Calculations on the reaction Si3H8(g) → SiH(SiH3)2* + H* (dissociative adsorption) at the two atoms of one dimer (bare Ge and bare Ge) on clean Ge(001)-(2×1) (surface cell area 2.56 nm²) with r²SCAN+rVV10 (remark: not checked against measurements) yield an adsorption energy before reaction (negative if bound) of -0.75 eV and a reaction energy (from the separated reactants to the product) of -2.05 eV.

With HSE06 on r²SCAN+rVV10 geometries, we obtain for antipolar orthorhombic (Pbca) HfO2 with Ca on 3.12% of the cation sites and compensating vacancies on 1.56% of the O sites (clamped to the polar phase's (001) plane at +2% biaxial strain, in its own lowest orientation, one quasi-random Hf31CaO63 cell) (remark: not checked against measurements) a theoretical band gap (counting any defect levels) of 5.79 eV.

With r²SCAN + spin-orbit coupling + Boltzmann transport with a constant relaxation time, we obtain for NiBi3 (Pnma) (r2SCAN structure, axes b < a < c) (remark: the same calculation in r2SCAN missed its lab check on Hall coefficients for a constant mean free path; without dispersion, so weakly bound layers or chains may lie too far apart; a component's sign depends on the scattering that is assumed; so anisotropic that a polycrystal's value can lie far from the mean) an ordinary weak-field Hall coefficient at 295 K (negative if electron-like) (field along a) of 2.30 ×10⁻¹⁰ m³/C, an ordinary weak-field Hall coefficient at 295 K (negative if electron-like) (field along b) of -17.5 ×10⁻¹⁰ m³/C, an ordinary weak-field Hall coefficient at 295 K (negative if electron-like) (field along c) of 4.56 ×10⁻¹⁰ m³/C and an ordinary weak-field Hall coefficient at 295 K (negative if electron-like) (averaged over directions) of -3.54 ×10⁻¹⁰ m³/C.

Calculations on the gas-phase dissociative electron attachment e⁻ + SiMe2(SiH3) → SiMe2⁻ + SiH3 with ωB97M-V//ωB97X-D3(BJ) (remark: not checked against measurements) yield a thermochemical threshold energy at 0 K of 1.83 eV.

Calculations on Hf_Si in alpha-silicon nitride (Wyckoff position 6c, coordinated by 4 N at an average distance of 1.74 Å) with r²SCAN with HSE06 band edges (remark: spin-orbit coupling matters here, and is left out; less sure for a partly filled d or f shell; an unsure finite-size correction; the carriers may be the host's own; a charge may not be stable; the host's gap may be too narrow) yield a transition level above valence band (-2/-3) of 5.68 eV, a transition level below conduction band (-2/-3) of 0.45 eV, a transition level above valence band (-3/-4) of 5.83 eV and a transition level below conduction band (-3/-4) of 0.30 eV.

With r²SCAN with half a core hole, we obtain for the O atom (of those within 4 Å) whose 1s level changes most at an O vacancy (charge +2) in amorphous InGaZnO_x (In/Ga/Zn molar ratio 1/1/2) (remark: such values missed their lab check; a learned potential made the glass; some sites aren't minima in HSE06; most sites include a lasting rearrangement of the glass) a centroid of the O K-edge absorption (over 528 to 548 eV, with 1 eV broadening, calibrated to ZnO's measured peak, highest of 16 sites) of 539.17 eV, a scatter (1σ) of the centroid of the O K-edge absorption (over 16 sites) of 0.28 eV, a shift of the onset of the O K-edge absorption (relative to the same atom without the defect, mean over 16 sites) of -0.19 eV, a shift of the onset of the O K-edge absorption (relative to the same atom without the defect, lowest of 16 sites) of -0.78 eV, a shift of the onset of the O K-edge absorption (relative to the same atom without the defect, highest of 16 sites) of 0.87 eV and a scatter (1σ) of the shift of the onset of the O K-edge absorption (over 16 sites) of 0.49 eV.

With r²SCAN on HSE06 geometries, we obtain for Cu_Hf in m-hafnium oxide (charge +1, spin 1, about C1 symmetry, nucleus: O with 3 Hf at 2.07 to 2.17 Å and 1 O at 2.30 Å, 4.97 Å from the atom with the most spin) (remark: a lower, rearranged state exists; the ground state is unsure; in a test radical the isotropic part was over 25% off the all-electron value) an isotropic ¹⁷O hyperfine coupling a of -26.7 MHz and an axial ¹⁷O hyperfine coupling b (A∥ = a + 2b) of -20.2 MHz.

Calculations on a shorted FeCAP made of (111)-oriented Pca21 Hf0.5Zr0.5O2 and Ru(0001) electrodes (6 cation planes thick, ordered alloy, hcp Ru strained to fit the film, abrupt single-domain model, polarization counted from cubic fluorite, with Al in place of all the outermost cations and 1/2 O removed for each outermost cation at its top interface, polarized away from the top interface) with r²SCAN+rVV10 (remark: not checked against measurements) yield an out-of-plane electric field in the film (negative if it opposes the polarization) of 0.3 MV/cm.